Calculated properties

* pseudobrookite-type Ti$_{2}$MgO$_{5}$(001) surface, 10.1 Å film: RPBE conduction band minimum below the vacuum level 3.94 eV
* Cu$_{6}$Sr$_{2}$P$_{5}$(101) surface [I4/mmm], 4.1 Å film: DFT-PBE γ$_{surf}$ 0.76 J/m^2
* ScInN2 [P4/mmm], Cd substituting for In, 1 in 8: DFT-PBEsol cell parameter a 3.224 Å, lattice parameter c 4.602 Å, average bond length at the dopant site (6 nearest neighbors) 2.339 Å, relative change in volume per atom 0.163 %
* RbCsSe(100) surface [P4/nmm], 5.7 Å film: HSE06@PBE theoretical lowest direct band-gap energy E$_{dir}$ 2.329 eV